DFT results

| Formula | Case | Method | Remark | Core-level As 3d binding-energy shift (relative to the perfect crystal) [eV] |
|---|---|---|---|---|
| cubic GaAs | N atom occupying an As lattice site complexed with a Ga vacancy defect, charge -3, atom: As with 3 Ga at 2.41 to 2.42 Å, 2.2 Å from the defect | HSE06 ΔSCF on r²SCAN geometries | such values missed their lab check; one k-point can split like atoms by about 0.3 eV | -1.37 |